With HSEsol, we obtain for LiAg2VS3Se (space group Cm) (remark: doubtful: it includes the strain energy of another functional's geometry) a mixing enthalpy with respect to R3m Ag3VS3Se and R3m Li3VS3Se of -12.89 meV per atom.